First-principles data

Crystal  Space group  Functional  Calculated band gap [eV]
ordered In0.5Ga0.5Al2BiSb2  Cm, No. 8  DFT-HSE06  0.6
Cs3NaS4  Immm  DFT-HSE06  2.4
Nb2VW  P4/mmm, No. 123  DFT-HSE06  0.0
SiSrZn  Pnma, No. 62  DFT (LDA)  0.0